First-principles data

A gain peak (mostly the O-H stretch of weakly hydrogen-bonded OH bonded to Si) in the infrared difference spectrum (after less before, reacting groups only, field normal to the surface, 20 cm-1 line width) of the step Zn-O-H* + Hf(NMe2)4 → Zn-O-Hf(NMe2)3* + HNMe2 (earlier: ZnMe2 binds at O-H and loses Me as CH4, then H2O replaces the grafted group's Me with OH, releasing CH4) on α-cristobalite SiO2(101) with 4.9 single silanols per nm² (1.6 nm² cell) was studied in r2SCAN+rVV10 (remark: not checked against measurements; the product may have lower forms), where its IR intensity gain per cell, expressed as a single line of equal peak height equals 19 km/mol.